orthorhombic lithium monouranate (Li2UO4) (space group Pnma, #62) was studied in r²SCAN + SOC, where its S (undoped, τ ∝ 1/DOS, 900 K) equals 1104 μV/K.
Within r²SCAN + SOC, MgCd4Se5 (space group R3m) is found to have a S (undoped, τ ∝ 1/DOS, 600 K) of -1023 μV/K.